Tl4PbCdV6O24 (No. 12), element: O, face: (1 0 1) | r²SCAN+U | surface V_O formation energy 0.25 eV
barium orthothiosilicate (No. 11) | r²SCAN+rVV10 | smallest splitting between the lowest and next conduction bands near the conduction band minimum 0.11 eV | lightest principal electron mass 0.76 mₑ | maximum directional electron effective mass 1.30 mₑ | magnitude of the exchange splitting of the conduction band edge 0.00 eV | interband spacing to the next-higher band at the electron band edge 0.48 eV | closest approach in energy of the top valence band to the next lower band around the VBM 0.00 eV